DFT results

We ran PBEsol on HSE06 geometries on a regular C-C bond with added H (charge -1; 0.5 Å into the 4H-SiC from the interface at the Si face (0001) of 4H-SiC; nearest its centre are C at 0.5 Å, H at 1.0 Å and C at 1.2 Å) in a stack of model 4 of SiO₂ on polar 4H-SiC surfaces (remark: atoms' shifts narrowly missed their lab check; one small model of the interface; the named bond stays whole, and another breaks) and found that its change in initial-state C 1s binding energy caused by the defect at one atom 0.5 Å from its centre is -1.97 eV, its change in initial-state C 1s binding energy caused by the defect at one atom 1.2 Å from its centre is -0.73 eV, its change in initial-state C 1s binding energy caused by the defect at one atom 2.0 Å from its centre is -0.73 eV, its change in initial-state Si 2p binding energy caused by the defect at one atom 2.2 Å from its centre is -0.62 eV, its change in initial-state Si 2p binding energy caused by the defect at one atom 2.7 Å from its centre is -0.41 eV and its change in initial-state O 1s binding energy caused by the defect at one atom 2.7 Å from its centre is -0.37 eV.